Q: What does PET-MAD-S 1.6 (machine-learned potential) give for NbW2Mo4 (C2/m)?
A: The polycrystalline shear modulus in the Voigt-Reuss-Hill approximation is 96.49 GPa, the E_VRH is 247.2 GPa, the Poisson's ratio (Voigt–Reuss–Hill average) is 0.281, the longitudinal sound speed in the polycrystalline material is 5.047 km/s, the isotropic aggregate VS is 2.785 km/s and the elastic Debye temperature θD is 365.9 K.

Q: What does MACE-MPA-0 (machine-learned potential) give for Ca3V2O6 (R-3c) (remark: without LO-TO splitting)?
A: The maximum zone-center phonon frequency (no LO-TO splitting) is 584 cm^-1.